Simulation summary

As4In2SnZn in I-42m by vdW-DF3-opt1 → volume 26.5 Å³ per atom
Sc2SnSe in R-3m by PBEsol → volume 21.6 Å³ per atom